DFT results

PBEsol predicts that Cs4HBr3 in Cmmm has a bulk modulus B_0 of 11 GPa.
PBEsol predicts that a neutral V_Mg center in MgPb2SSe2 in P3m1 (24-atom cell, from the pure elements) has a defect formation energy of 3.50 eV.